Nb6InS8 in P3, neutral S vacancy (site 2 of 4), 30-atom cell, from the pure elements by r2SCAN => formation energy 3.5 eV
laitakarite (Bi4Se3) in R-3m, Ag substituting for Bi (3-fold site), 1 in 16 by r2SCAN+D3(BJ) => lattice parameter a 4.211 Å, cell parameter along the c axis 40.93 Å, average distance from the dopant site to its 3 nearest neighbors 2.929 Å, change in cell volume per atom -2.165 %
FrAuSe (100) surface in Cmcm, 14.6-Å-thick slab by r2SCAN+D4 => calculated bandgap energy 2.0 eV
PtAu₂Cu₃ in C2/m by HSE06 => mean density of states in a window of roughly ±0.4 eV centred on EF 0.214 states/eV per atom
Y₃CuGa₂Al₃ (10-10) surface in P-62m, 17.9-Å-thick slab by PBEsol => mean density of states in a window of roughly ±0.2 eV centred on EF 0.408 states/eV per atom
PtSSe in P-3m1, sheet, 4 layers by r2SCAN => E_vac − E_VBM 4.6 eV
Ta₃TiC₄ (11-20) surface in R-3m, 7.8-Å-thick slab by HSE06 (remark: doubtful: it includes the strain energy of another functional's geometry) => E_surf 3.7 J/m^2
CsCdVCl₆ in P312, neutral Xe interstitial (Xeᵢ), cell size N_atoms = 27 by TASK => total magnetic moment per cell 6 μB, highest spin magnetic moment among all atomic sites 2.025 μB